Simulation summary

compound, system, theory, remark, "E_a,app (from the gas-phase reactant) [eV]"
N2H4* dissociation to 2 NH2* on the Ru(0001) surface covered with 9.8 NH per nm², 1.02 nm² cell, r2SCAN+rVV10//rev-vdW-DF2, "the same calculation in rev-vdW-DF2 missed its lab check on clean surfaces' barriers; the barrier may be too high, as the path starts above the reactants' lowest state; the layer rearranges into a higher form than its reference, and a lower one may exist; any barrier to entering the layer is left out", -0.36
dissociation of adsorbed CH4 into adsorbed CH3 and H on Rh(211), -, RPBE//rev-vdW-DF2, -, 0.70
reaction Al(iPr-amd)I2* → AlI2* + iPr-amd* on Al-terminated θ-CuAl2(001), "iPr-amd: N,N'-diisopropylacetamidinate", RPBE//rev-vdW-DF2, the saddle has no imaginary mode on a rigid slab; the surface itself rearranges; further bonds break past the saddle, 2.17
the reaction SiH2Br2* → SiHBr2* + H* on Si-terminated hexagonal MoSi2(10-11), -, RPBE//rev-vdW-DF2, the saddle is mainly another motion than the bond's breaking; further bonds break past the saddle, 0.56
the reaction NH3* → NH2* + H* on Ir(111) precovered with 1.2 (EtCp) per nm², 1.61 nm² cell, rev-vdW-DF2, this method missed its lab check on clean surfaces' barriers; any barrier to entering the layer is left out, 0.16
the reaction CH3Br* → CH3* + Br* on Si-terminated C49-TiSi2(021) (axes a < c < b), -, RPBE//rev-vdW-DF2, -, 0.84
the reaction SiF2(CH3)2* → SiF2CH3* + CH3* on Mo(110), -, RPBE//rev-vdW-DF2, DFT didn't follow the whole path, 1.30
decomposition of adsorbed Al(CH3)2Cl to adsorbed Al(CH3)Cl and adsorbed CH3 on the Co(0001) surface, -, RPBE//rev-vdW-DF2, "it probably has a faster way to split; only an estimate, as no saddle converged; a reactant or product has no intact minimum", 0.74
reaction Si3H8* → SiH3SiH2SiH2* + H* on Si-terminated ZrSi2(021) (axes c < a < b), -, optB88-vdW//rev-vdW-DF2, the same calculation in rev-vdW-DF2 missed its lab check, -0.58
the reaction SiCl3OC(CH3)(CHC(CH3)(O))* → SiCl2OC(CH3)(CHC(CH3)(O))* + Cl* on Si-terminated PtSi(011) (axes b < a < c), -, optB88-vdW//rev-vdW-DF2, the same calculation in rev-vdW-DF2 missed its lab check, -1.80